First-principles data

With r²SCAN+rVV10, we obtain for a 5-atom Ag cluster on bare Si(100), with buckled dimers (p(2×2)) (lowest heaped or upright form) a smallest Ag-Ag separation within the cluster of 2.66 Å, a minimum distance to surface Si atoms of 2.46 Å, a Q$_{Bader}$ of the cluster of -0.02 e, a cluster net spin magnetic moment from Hirshfeld analysis of 0.0 Bohr magnetons and a cluster–support adhesion energy, E$_{adh}$ (gas-phase cluster fixed in the adsorbed geometry as reference, positive for binding) of 8.46 eV. Calculations on polar orthorhombic (Pca21) Hf0.5Zr0.5O2 with Cr on 18.8% of the cation sites and compensating vacancies on 4.69% of the O sites (stress-free, one quasi-random Hf13Zr13Cr6O61 cell) with r²SCAN+rVV10 yield a volumetric mass density of 7.580 g/cm^3. Calculations on wurtzite GaN with Mg on 25% of the cation sites and Nb on 12.5% of the cation sites (stress-free, one quasi-random Ga30Mg12Nb6N48 cell) with PBEsol (remark: not checked against measurements) yield a longitudinal acoustic velocity along c (open circuit) of 7.03 km/s. With HSE06-D3(BJ)//r²SCAN+rVV10, we obtain for the etch step (*O)2Si(CH3)2 + HCl(g) → (*O)SiCl(CH3)2 + *OH (HCl breaking the Si-O back bond) on a-SiO$_2$ surface at a coverage of 4.1 Si-CH$_3$ nm⁻² (Si site, starting coordination 2 O (1.64, 1.65 Å) + 2 C (1.84, 1.85 Å), rupture of the 1.65 Å bond, lateral cell area 1.45 nm²) (remark: may include the release of crowding strain; one patch of a glass that a learned potential made; one site of one small amorphous model) a calculated electronic gap of the thin slab model with surface-bound products, counting surface states of 7.01 eV. Calculations on Al vacancy in LiAl [Fd-3m] with RPBE + defect scattering theory (remark: not checked against measurements; may not be converged with the cell's size; a host atom left its site as it relaxed) yield a specific residual resistivity (dilute limit) of 60.9 μΩ cm per at.%. With transition-state theory on rev-vdW-DF2//r²SCAN+rVV10, we obtain for the reaction O-H* + MoOCl4 → O-MoOCl3* + HCl on amorphous TiO2 with 4.1 OH per nm² (1.46 nm² cell, gas at 10 Pa) (remark: not checked against measurements; one patch of a glass that a learned potential made; with estimated vibrations) an Arrhenius activation energy for product desorption into the gas phase at 250 °C of 0.37 eV and a log10[k$_{des}$(product) (s⁻¹)] at 250 °C of 12.4. Calculations on the reaction 3 Ir(Me-amd)(CO)2(g) + 5 SiH3N(CH3)2(g) → Ir3Si5(s) + 3 CH3CHNCH3(g) + 5 CH3NCH2(g) + 3 HCN(g) + 6 CO(g) + 23/2 H2(g) (Me-amd: N,N'-dimethylacetamidinate) with ωB97M-V with measured sublimation enthalpies and rev-vdW-DF2's formation energy of the solid (remark: this method missed its lab check) yield a ΔH$_{rxn}$(298 K) of 7.47 eV. Calculations on the elementary step cyclo[C(CH$_2$CH$_3$)(SiCl$_2$)CHCHCHCH]* → C5H4Et* + SiCl$_2$* on IrSi(011) (Si termination, cell axes b < a < c) with optB88-vdW//rev-vdW-DF2 (remark: not checked against measurements) yield a reaction energy at infinite separation of the adsorbed species of 0.10 eV.